At the r²SCAN0 level, Cr on the P site in chalcopyrite-type CuN$_{2}$P (1 in 8) shows a theoretical maximum bandgap in the neighbourhood of the Fermi energy of 1.639 eV, a theoretical energy separation between the highest filled and lowest empty states of 1.266 eV, a net magnetic moment of the simulation cell (spin only) of 1 Bohr magnetons and a largest single-site spin moment (m$_{max}$) of 1.630 Bohr magnetons.
According to HSE, F on the O site (next to 2 Al and 1 Ti) in Al$_{4}$GeO$_{10}$Ti (space group #38) (1 in 30) has a theoretical maximum bandgap in the neighbourhood of the Fermi energy of 3.152 eV, a theoretical energy separation between the highest filled and lowest empty states of 2.162 eV, a net magnetic moment of the simulation cell (spin only) of 1 Bohr magnetons and a largest single-site spin moment (m$_{max}$) of 0.711 Bohr magnetons.
According to PBEsol0, a neutral S vacancy (next to 4 Zn) in CdS$_{2}$SeZn$_{2}$ (space group #186) (48-atom cell) has a theoretical maximum bandgap in the neighbourhood of the Fermi energy of 2.565 eV and a theoretical energy separation between the highest filled and lowest empty states of 2.565 eV.
At the HSE level, BrI$_{2}$PZn$_{3}$ (space group #6) shows a theoretical maximum bandgap in the neighbourhood of the Fermi energy of 2.660 eV and a theoretical energy separation between the highest filled and lowest empty states of 2.660 eV.
According to GGA-PBEsol, RbCrS2O8 (space group P-3) has a theoretical maximum bandgap in the neighbourhood of the Fermi energy of 2.013 eV and a theoretical energy separation between the highest filled and lowest empty states of 2.013 eV.
According to GGA-PBEsol, Se on the S site (site 2 of 3) in S$_{2}$Zr (space group #12) (16.7% Se) has a theoretical maximum bandgap in the neighbourhood of the Fermi energy of 0.643 eV and a theoretical energy separation between the highest filled and lowest empty states of 0.643 eV. In experiments on undoped S2Zr (P-3m1), the band gap is 1.82 eV.
At the HSE level, In on the Tl site in Cl$_{2}$HTl (space group #11) (1 in 8) shows a theoretical maximum bandgap in the neighbourhood of the Fermi energy of 3.883 eV and a theoretical energy separation between the highest filled and lowest empty states of 3.883 eV.
According to HSE, a neutral S-on-Se antisite defect in Al$_{2}$CaS$_{2}$Se$_{2}$ (space group #66) (56-atom cell) has a theoretical maximum bandgap in the neighbourhood of the Fermi energy of 4.295 eV and a theoretical energy separation between the highest filled and lowest empty states of 4.295 eV.
At the HSE level, a sheet of InAlS3 shows a theoretical maximum bandgap in the neighbourhood of the Fermi energy of 3.264 eV and a theoretical energy separation between the highest filled and lowest empty states of 3.264 eV.
At the r²SCAN level, AlGa$_{5}$N$_{6}$ (space group #21) shows a theoretical maximum bandgap in the neighbourhood of the Fermi energy of 2.579 eV and a theoretical energy separation between the highest filled and lowest empty states of 2.579 eV.
According to HSE, a neutral Ba vacancy in BaO$_{4}$SiSr (space group #11) (28-atom cell) has a theoretical maximum bandgap in the neighbourhood of the Fermi energy of 4.645 eV, a theoretical energy separation between the highest filled and lowest empty states of 0.151 eV, a net magnetic moment of the simulation cell (spin only) of 2 Bohr magnetons and a largest single-site spin moment (m$_{max}$) of 0.522 Bohr magnetons.
At the HSE level, Au on the Ti site in orthorhombic perovskite BaO$_{3}$Ti (1 in 6) (remark: doubtful) shows a theoretical maximum bandgap in the neighbourhood of the Fermi energy of 1.790 eV. Experiment gives undoped BaO3Ti (perovskite, P4mm) a band gap of 3.3 eV (approximate).
According to HSE, In5Al3P8 (space group Cm) has a theoretical maximum bandgap in the neighbourhood of the Fermi energy of 2.168 eV and a theoretical energy separation between the highest filled and lowest empty states of 2.168 eV.
At the GGA-PBEsol level, a neutral Cd vacancy (site 3 of 3) in Cd$_{3}$MgTe$_{4}$ (space group #6) (32-atom cell) (remark: doubtful: the moment doesn't fit the electron count, so bands are partly filled on this k-mesh) shows a theoretical maximum bandgap in the neighbourhood of the Fermi energy of 1.073 eV and a theoretical energy separation between the highest filled and lowest empty states of 0.000 eV.
According to HSE, AgCdCuS$_{4}$Si (space group #82) has a theoretical maximum bandgap in the neighbourhood of the Fermi energy of 2.150 eV and a theoretical energy separation between the highest filled and lowest empty states of 2.150 eV.
According to mTASK, Ni-site Pb in hexagonal perovskite BaNiO3 (1 of 6 replaced) has a theoretical maximum bandgap in the neighbourhood of the Fermi energy of 2.139 eV and a theoretical energy separation between the highest filled and lowest empty states of 2.139 eV.
At the HSE level, Ta on the La site in rhombohedral AlLaO$_{3}$ (space group #167) (1 in 8) shows a theoretical maximum bandgap in the neighbourhood of the Fermi energy of 3.786 eV, a theoretical energy separation between the highest filled and lowest empty states of 1.407 eV, a net magnetic moment of the simulation cell (spin only) of 2 Bohr magnetons and a largest single-site spin moment (m$_{max}$) of 1.395 Bohr magnetons. Experiment gives undoped AlLaO3 (perovskite, R-3c) a band gap of 5.6 eV.
According to HSE, N$_{3}$WY (space group #161) has a theoretical maximum bandgap in the neighbourhood of the Fermi energy of 2.556 eV and a theoretical energy separation between the highest filled and lowest empty states of 2.556 eV.
At the HSE level, Li on the Si site (site 5 of 5) in CSi (space group #156) (1 in 35) (remark: doubtful) shows a theoretical maximum bandgap in the neighbourhood of the Fermi energy of 1.208 eV. In experiments on undoped CSi (4H, P63mc), the band gap is 3.26 eV (below 5 K).
According to DD-RSH-CAM, Cu on the W site in scheelite-type BaO$_{4}$W (space group #88) (12.5% Cu) (remark: doubtful) has a theoretical maximum bandgap in the neighbourhood of the Fermi energy of 5.345 eV.
According to r²SCANh, As substituting for Se (site 2 of 7) in GeGa4Se7 (space group Pc) (1 in 28) has a theoretical maximum bandgap in the neighbourhood of the Fermi energy of 1.399 eV, a theoretical energy separation between the highest filled and lowest empty states of 1.065 eV, a net magnetic moment of the simulation cell (spin only) of 1 Bohr magnetons and a largest single-site spin moment (m$_{max}$) of 0.382 Bohr magnetons.
At the HSE level, Cs2CrHg2Br4 (space group I4/mmm) shows a theoretical maximum bandgap in the neighbourhood of the Fermi energy of 2.391 eV, a theoretical energy separation between the highest filled and lowest empty states of 2.391 eV and a largest single-site spin moment (m$_{max}$) of 3.674 Bohr magnetons.
According to N12, a neutral Se vacancy (next to 2 Al and 1 As) in AlAsSe3 (space group C2/m) (30-atom cell) has a theoretical maximum bandgap in the neighbourhood of the Fermi energy of 0.810 eV and a theoretical energy separation between the highest filled and lowest empty states of 0.081 eV.
At the r²SCAN level, a neutral Lu vacancy in ClLuO$_{4}$W (space group #2) (42-atom cell) shows a theoretical maximum bandgap in the neighbourhood of the Fermi energy of 2.087 eV and a theoretical energy separation between the highest filled and lowest empty states of 0.734 eV.
At the HSE level, Br$_{6}$LiNaSn$_{2}$ (space group #146) shows a theoretical maximum bandgap in the neighbourhood of the Fermi energy of 3.636 eV and a theoretical energy separation between the highest filled and lowest empty states of 3.636 eV.
According to HSE, a neutral As vacancy in AsHSr (space group #160) (36-atom cell) has a theoretical maximum bandgap in the neighbourhood of the Fermi energy of 1.464 eV and a theoretical energy separation between the highest filled and lowest empty states of 0.000 eV.
At the r²SCAN+SOC level, BaP$_{10}$ (space group #36) shows a theoretical maximum bandgap in the neighbourhood of the Fermi energy of 1.466 eV and a theoretical energy separation between the highest filled and lowest empty states of 1.466 eV.
At the sX-LDA level, a neutral S self-interstitial in HfSTe (space group #11) (24-atom cell) shows a theoretical maximum bandgap in the neighbourhood of the Fermi energy of 0.394 eV and a theoretical energy separation between the highest filled and lowest empty states of 0.394 eV.
According to GGA-PBEsol, Br on the Se site in LaRbSe$_{2}$ (space group #166) (12.5% Br) has a theoretical maximum bandgap in the neighbourhood of the Fermi energy of 2.029 eV and a theoretical energy separation between the highest filled and lowest empty states of 0.000 eV.
According to revM11, Zn4STe3 (space group Amm2) has a theoretical maximum bandgap in the neighbourhood of the Fermi energy of 5.950 eV and a theoretical energy separation between the highest filled and lowest empty states of 5.950 eV.
According to r²SCANh, vanadium on the Zn site in rock salt OZn (space group #225) (3.7% V) (remark: doubtful: the run may have ended in a false, metastable or unconverged electronic or spin state) has a theoretical maximum bandgap in the neighbourhood of the Fermi energy of 2.208 eV and a theoretical energy separation between the highest filled and lowest empty states of 0.000 eV. As measured, undoped OZn (hexagonal, P63mc) has a band gap of 3.3 eV.
According to WC, a neutral Li interstitial defect in BeCdSe$_{2}$ (space group #122) (32-atom cell) has a theoretical maximum bandgap in the neighbourhood of the Fermi energy of 1.648 eV and a theoretical energy separation between the highest filled and lowest empty states of 0.000 eV.